## RbTeF5 (space group Ima2)
r2SCAN results
computed band gap: 5.91 eV